Simulation summary

When Sn3CuAg2 in R-3c is calculated with WC (remark: doubtful: it includes the strain energy of another functional's geometry), the formation energy is 0.00 eV per atom.

When RhCu₆ in Fmmm is calculated with DFT-r2SCAN, the formation energy is 0.08 eV per atom.

When TaCrGe in P-62m is calculated with DFT (LDA) (remark: doubtful: it includes the strain energy of another functional's geometry), the formation energy is -0.26 eV per atom.

When RbPbRhF₆ in F-43m is calculated with MS2 (remark: doubtful: it includes the strain energy of another functional's geometry), the formation energy is -2.01 eV per atom.